{"compound": "Pmc21 ScAlN2(010) [wurtzite (10-10)] on I-42d MgGeP2(001)", "method": "r2SCAN+rVV10 with HSE06 band edges", "valence band lineup (ScAlN2 measured from MgGeP2) [eV]": -1.76, "conduction band lineup (ScAlN2 measured from MgGeP2) [eV]": 0.365}
{"compound": "R-3 MgPSe3(0001)/R-3m Sb2Te3(0001) heterostructure, coincidence cell 2", "method": "r2SCAN+rVV10 with HSE06 band edges", "valence band lineup (MgPSe3 measured from Sb2Te3) [eV]": -1.92, "conduction band lineup (MgPSe3 measured from Sb2Te3) [eV]": 0.868}
{"compound": "P63/mmc YCuO2(10-10)/I-42d SiO2(110) heterostructure", "method": "r2SCAN+rVV10 with HSE06 band edges", "valence band lineup (YCuO2 measured from SiO2) [eV]": 2.92, "conduction band lineup (YCuO2 measured from SiO2) [eV]": -0.980}
{"compound": "P-3m1 CaMg2Sb2(0001)/P3221 SiO2(01-11) heterostructure, coincidence cell 2", "method": "r2SCAN+rVV10 with HSE06 band edges", "valence band lineup (CaMg2Sb2 measured from SiO2) [eV]": 4.90, "conduction band lineup (CaMg2Sb2 measured from SiO2) [eV]": -1.79}
{"compound": "F-43m GaP(110) on P4/nmm BaHBr(001)", "method": "r2SCAN+rVV10 with HSE06 band edges", "valence band lineup (GaP measured from BaHBr) [eV]": 0.606, "conduction band lineup (GaP measured from BaHBr) [eV]": -1.26}
{"compound": "C2/m Al2O3(100) on I41/a BaMoO4(001)", "method": "r2SCAN+rVV10 with HSE06 band edges", "valence band lineup (Al2O3 measured from BaMoO4) [eV]": 0.759, "conduction band lineup (Al2O3 measured from BaMoO4) [eV]": 1.87}
{"compound": "Fm-3m MgSe(100)/F-43m SiGe(110) heterostructure", "method": "r2SCAN+rVV10 with HSE06 band edges", "valence band lineup (MgSe measured from SiGe) [eV]": -1.49, "conduction band lineup (MgSe measured from SiGe) [eV]": 0.0433}
{"compound": "Pbcm TlF(100)/R-3m GeSb2Te4(0001) heterostructure", "method": "r2SCAN+rVV10 with HSE06 band edges", "valence band lineup (TlF measured from GeSb2Te4) [eV]": -1.52, "conduction band lineup (TlF measured from GeSb2Te4) [eV]": 1.74}
{"compound": "Pn-3m Cu2O(111) on Fddd Ag2SO4(001)", "method": "r2SCAN+rVV10 with HSE06 band edges", "valence band lineup (Cu2O measured from Ag2SO4) [eV]": 1.67, "conduction band lineup (Cu2O measured from Ag2SO4) [eV]": 0.464}
{"compound": "Fm-3m Xe(110)/C2/m SrBi2O4(100) heterostructure", "method": "r2SCAN+rVV10 with HSE06 band edges", "valence band lineup (Xe measured from SrBi2O4) [eV]": -2.60, "conduction band lineup (Xe measured from SrBi2O4) [eV]": 0.832}
{"compound": "Cmcm Sr2Ta2O7(010)/P42/mnm CoF2(100) heterostructure", "method": "r2SCAN+rVV10 with HSE06 band edges", "valence band lineup (Sr2Ta2O7 measured from CoF2) [eV]": -0.342, "conduction band lineup (Sr2Ta2O7 measured from CoF2) [eV]": -0.952}
{"compound": "P4/mmm K2PtCl4(201)/F-43m InP(110) heterostructure", "method": "r2SCAN+rVV10 with HSE06 band edges", "valence band lineup (K2PtCl4 measured from InP) [eV]": -1.74, "conduction band lineup (K2PtCl4 measured from InP) [eV]": -0.0552}
{"compound": "C2/m In2Si2O7(010) on Fm-3m BaSe(100)", "method": "r2SCAN+rVV10 with HSE06 band edges", "valence band lineup (In2Si2O7 measured from BaSe) [eV]": -2.41, "conduction band lineup (In2Si2O7 measured from BaSe) [eV]": -0.299}
{"compound": "R-3m NaTlO2(10-14) on Aea2 Si2CN4(100)", "method": "r2SCAN+rVV10 with HSE06 band edges", "valence band lineup (NaTlO2 measured from Si2CN4) [eV]": -1.10, "conduction band lineup (NaTlO2 measured from Si2CN4) [eV]": -5.04}
{"compound": "F-43m GaAs(100)/Fm-3m BaO(100) heterostructure", "method": "r2SCAN+rVV10 with HSE06 band edges", "valence band lineup (GaAs measured from BaO) [eV]": 2.34, "conduction band lineup (GaAs measured from BaO) [eV]": 0.419}
{"compound": "R-3c TeO3(01-12)/P3221 SiO2(10-10) heterostructure", "method": "r2SCAN+rVV10 with HSE06 band edges", "valence band lineup (TeO3 measured from SiO2) [eV]": 0.122, "conduction band lineup (TeO3 measured from SiO2) [eV]": -4.60}
{"compound": "Fm-3m NaBr(100)/Fd-3m Si(110) heterostructure, coincidence cell 2", "method": "r2SCAN+rVV10 with HSE06 band edges", "valence band lineup (NaBr measured from Si) [eV]": -2.96, "conduction band lineup (NaBr measured from Si) [eV]": 1.26}
{"compound": "P-3m1 MgCl2(0001)/I-42d CuGaS2(101) heterostructure", "method": "r2SCAN+rVV10 with HSE06 band edges", "valence band lineup (MgCl2 measured from CuGaS2) [eV]": -3.12, "conduction band lineup (MgCl2 measured from CuGaS2) [eV]": 1.70}
{"compound": "Fm-3m CaF2(111) on P63/mmc Li3P(0001)", "method": "r2SCAN+rVV10 with HSE06 band edges", "valence band lineup (CaF2 measured from Li3P) [eV]": -6.86, "conduction band lineup (CaF2 measured from Li3P) [eV]": 1.35}
{"compound": "P-4m2 AlGaAs2(112) [zincblende (110)]/Fd-3m La2Zr2O7(110) heterostructure", "method": "r2SCAN+rVV10 with HSE06 band edges", "valence band lineup (AlGaAs2 measured from La2Zr2O7) [eV]": 3.08, "conduction band lineup (AlGaAs2 measured from La2Zr2O7) [eV]": -0.713}
{"compound": "Pnma CaZrO3(100)/Fd-3m Si(110) heterostructure, coincidence cell 2", "method": "r2SCAN+rVV10 with HSE06 band edges", "valence band lineup (CaZrO3 measured from Si) [eV]": -3.36, "conduction band lineup (CaZrO3 measured from Si) [eV]": 1.15}
{"compound": "Cmc21 Sr2Nb2O7(010)/Fd-3m Si(100) heterostructure, coincidence cell 4", "method": "r2SCAN+rVV10 with HSE06 band edges", "valence band lineup (Sr2Nb2O7 measured from Si) [eV]": -3.51, "conduction band lineup (Sr2Nb2O7 measured from Si) [eV]": -0.571}
{"compound": "Pca21 PtGeSe(010)/Fm-3m KF(100) heterostructure", "method": "r2SCAN+rVV10 with HSE06 band edges", "valence band lineup (PtGeSe measured from KF) [eV]": 2.07, "conduction band lineup (PtGeSe measured from KF) [eV]": -5.43}
{"compound": "Fm-3m GeTe(110)/I-42d SiO2(110) heterostructure, coincidence cell 2", "method": "r2SCAN+rVV10 with HSE06 band edges", "valence band lineup (GeTe measured from SiO2) [eV]": 4.63, "conduction band lineup (GeTe measured from SiO2) [eV]": -2.91}